Calculated properties

[r2SCAN+D3(BJ)] Mo3S6Se4W2 (Cm), isolated sheet, 1L: cleavage energy = 0.45 J/m²
[rev-vdW-DF2] HgTlF6 (P-1), sheet, 2 layers: cleavage energy = 0.44 J/m²
[rVV10] HgINO3 (Pnma), isolated sheet, 1L: cleavage energy = 0.28 J/m²
[r2SCAN+D3(BJ)] TiBr2 (C2/m), sheet, 2 layers: cleavage energy = 0.30 J/m²
[rev-vdW-DF2] C12Ca (P6/mmm), isolated sheet, 3 monolayers: cleavage energy = 0.49 J/m²
[PET-MAD-S 1.6+D3(BJ) (machine-learned potential)] YBr3 (yttrium bromide) (R-3), isolated sheet, 2 monolayers: cleavage energy = 0.19 J/m²
[r2SCAN+D3(BJ)] Nb2Se (P4/nmm), sheet, 1 layer: cleavage energy = 0.70 J/m²
[r2SCAN+D3(BJ)] β-indium monoselenide (P63/mmc), isolated sheet, 2 monolayers: cleavage energy = 0.25 J/m²
[rVV10] SiP (silicon phosphide) (R-3m), isolated sheet, 2 monolayers: cleavage energy = 0.38 J/m²
[r2SCAN+rVV10] CoCl3 (cobalt(III) chloride) (R-3), isolated sheet, 1L: cleavage energy = 0.24 J/m²
[r2SCAN+rVV10] Br4CdGe (C2/m), isolated sheet, 2 monolayers: cleavage energy = 0.21 J/m²
[rVV10] NbSeTe (R3m), isolated sheet, 1L: cleavage energy = 0.50 J/m²
[PET-MAD-S 1.6+D3(BJ) (machine-learned potential)] Hf3S5Se3Ti (Cm), isolated sheet, 1L (remark: doubtful): cleavage energy = 0.37 J/m²
[rVV10] GeS3Si (P21/c), isolated sheet, 2 monolayers: cleavage energy = 0.38 J/m²
[r2SCAN+D3(BJ)] BiSb2ScSe6 (Cm), isolated sheet, 2 monolayers: cleavage energy = 0.35 J/m²
[PET-OMat-S+D3(BJ) (machine-learned potential)] Bi2Se2Te (R3m), isolated sheet, 2 monolayers: cleavage energy = 0.39 J/m²